Computed values

When the Ba-Sn-In compound Ba₂SnIn (Cm, monoclinic) (uniaxially strained by -1.5% along [100]) is calculated with DFT (PBEsol) (remark: doubtful: it relaxed to a cell whose proportions differ from the given one's by over 8%), the average volume per atom is 44.1 Å^3/atom.
When the Ag-Cu compound Ag₅Cu₃ (P2/m, monoclinic) (+0.8% (001) biaxial strain) is calculated with DFT (PBEsol), the electronic density of states near the Fermi level (within about 0.2 eV) is 0.311 states/eV per atom, the E(ε) − E(0) is 0.973 meV per atom and the mean in-plane stress σ∥ (positive = tensile) is 1.189 GPa.